First-principles data

ordered CdSe<sub>0.2</sub>Te<sub>0.8</sub> (Imm2), (100) facet, 9.1 Å film / HSE06 / E<sub>vac</sub> − E<sub>CBM</sub>: 3.70 eV
laurionite-type SrHOI, (010) facet, 8.4 Å film / HSE12+SOC / E<sub>vac</sub> − E<sub>CBM</sub>: 1.32 eV